Simulation summary

We ran PBE on a neutral Si vacancy in FeB-type TiSi [Pnma] (32-atom cell) and found that its electronic density of states near the Fermi level (within about 0.4 eV) is 0.577 states/eV per atom.